DFT results

crystal & symmetry & case & theory & remark & binding energy (positive for attraction) [eV] \\
\hline
copper & Fm3̄m & Ru_Cu–S_Cu defect pair, 108-site supercell, 4.48 Å apart, on lattice sites 4.37 Å apart, sharing 2 host neighbours & RPBE on rescaled r2SCAN geometries & the same calculation in r2SCAN missed its lab check on indium's pairs in Cu and Ag & 0.061 \\